Compound; Symmetry; Case; Theory; Calculated band gap [eV]
LiZn2PSe; R3m, No. 160; start: r²SCAN; GW (G0W0 from r2SCAN); 2.4
Tl3In5S8; Cc, No. 9; -; DD-RSH-CAM with spin-orbit coupling; 2.3